formula & space group & functional & result \\
\hline
Ga$_2$IrY & Cmcm & r²SCAN & V$_{zz}$ at the Y nucleus -8.12 ×10²¹ V/m²; (V$_{xx}$ − V$_{yy}$)/V$_{zz}$ at the Y site 0.74; V$_{zz}$ at the Ga nucleus 6.21 ×10²¹ V/m²; (V$_{xx}$ − V$_{yy}$)/V$_{zz}$ at the Ga site 0.09; magnitude of e²qQ/h at the Ga site 25.7 MHz; highest Ga NQR frequency 12.9 MHz \\
Cs$_2$O$_{12}$SrV$_4$ & P4/mmm & r²SCAN & V$_{zz}$ at the Cs nucleus -4.30 ×10²¹ V/m²; (V$_{xx}$ − V$_{yy}$)/V$_{zz}$ at the Cs site 0.70; magnitude of e²qQ/h at the Cs site 0.356 MHz; highest Cs NQR frequency 0.072 MHz; V$_{zz}$ at the Sr nucleus -0.57 ×10²¹ V/m²; (V$_{xx}$ − V$_{yy}$)/V$_{zz}$ at the Sr site 0.00 \\